Simulation summary

Within r2SCAN, RbNaFeO5P in P2_1/m, #11 is found to have a V/N of 16.4 Å^3/atom.
Ag2NaSbS4 in I222, #23 was studied in r²SCAN+rVV10, where its V/N equals 23.3 Å^3/atom.
Within PBEsol, WSrBa2O6 in C2/m, #12 is found to have a V/N of 15.5 Å^3/atom.
Within r2SCAN, SnTi2B2 in P-6m2, #187 is found to have a V/N of 12.8 Å^3/atom.
TiFe3BaO7 in P312, #149 was studied in r²SCAN+U, where its V/N equals 13.5 Å^3/atom.
TaTiThBiO8 in I-4, #82 was studied in r2SCAN, where its V/N equals 13.2 Å^3/atom.
Within r²SCAN+D4, (C4H7N)2(Br2) in C2/m, #12 is found to have a V/N of 11.3 Å^3/atom.
ZrTlSe2 in P6_3/mmc, #194 was studied in r2SCAN, where its V/N equals 26.5 Å^3/atom.